Calculated properties

With PBEsol ΔSCF on r2SCAN geometries, we obtain for a complex of Li incorporated on the Ga sublattice and interstitial H in monoclinic gallium sesquioxide (charge -1, on the Ga site with 4 O at 1.84 to 1.87 Å, atom: Li with 4 O at 1.82 to 2.05 Å, part of the defect) (remark: such values missed their lab check, which had only other elements) a ΔEB(Li 1s) relative to Li_Ga (q = -2) of -0.08 eV.
With r2SCAN-D4/SMD//B3LYP-D4, we obtain for water-induced Si–O bond scission in aqueous Si(OH)F2-OSiH3 (a molecular model of SiO2) (associative mechanism, in pure water, 4 extra water molecules treated explicitly) (remark: this method missed its lab check) a relative free energy ΔG of the adduct INT3 at 25 °C with the separated reactants as reference of 33.7 kJ mol⁻¹ and a Gibbs free energy of the product complex relative to the separated reactants at 25 °C of 10.7 kJ mol⁻¹.
With DFT (PBEsol), we obtain for Sr/Ta co-doped orthorhombic Pbcn Hf0.5Zr0.5O2 with 3.12% Sr and 6.25% Ta on the cation sites (fully relaxed, single Zr15Hf14Ta2SrO64 SQS) (remark: not checked against measurements) a ΔE relative to the polar Pca2_1 phase of 77.2 meV per formula unit.
Calculations on the reaction Rh(CH2CHCHCH2)(Cp)* → Rh(Cp)* + CH2CHCHCH2* on Rh(111) precovered with 12.7 H per nm² (slab area 1.57 × 10⁻¹⁴ cm² per cell) with rev-vdW-DF2 (remark: this method missed its lab check on clean surfaces' barriers; an adsorbate's ring lies on the surface, and has nearly left its metal; an adsorbed state may be short-lived; no saddle was found on the path) yield a barrier along the proposed path, relative to the adsorbed reactant of 1.64 eV.